Q: What does PBEsol on HSE06 geometries give for the W_Hf–Va_O center in monoclinic HfO₂ (charge -1, spin 3/2, on the O site with 3 Hf at a mean 2.08 Å, about C1 symmetry, nucleus: Hf with 7 O at 2.05 to 2.25 Å, 3.31 Å from the atom with the most spin)?
A: The net unpaired spin inside the atomic Voronoi polyhedron is 0.025 electrons.

Task: estimate the PBEsol on HSE06 geometries result for the Cl_C–N_C center in 4H-SiC (4H polytype, charge +1, spin 1/2, on the hexagonal site of C and the hexagonal site of C, about C1 symmetry, nucleus: Si with 3 C at 1.83 Å, 1 Cl at 2.43 Å and 2 Si at 2.64 Å, with the most spin).
Answer: net unpaired spin inside the atomic Voronoi polyhedron 0.248 electrons